First-principles data

Formula & Case & Method & ∫(ρ↑ − ρ↓) dV over the atom's Voronoi cell [electrons] \\
\hline
4H-carborundum & Mg–O defect pair (Mg_Si–Oᵢ), 4H polytype, charge -1, spin 1/2, on the quasi-cubic site of Si, about Cs symmetry, nucleus: Si with 4 C at 1.85 to 1.89 Å, 4.46 Å from the atom with the most spin, mean of 2 alike & DD-PBE0 on HSE06 geometries & 0.008 \\
monoclinic hafnium dioxide & W–Y defect pair (W_Hf–Y_Hf), charge -1, spin 1, about C1 symmetry, nucleus: Hf with 7 O at 2.00 to 2.29 Å, 3.4 Å from the atom with the most spin & DD-PBE0 on HSE06 geometries & 0.012 \\